{"compound": "MgTeO3", "space_group": "Pnma", "method": "DFT-PBEsol", "calculated band gap [eV]": 3.2}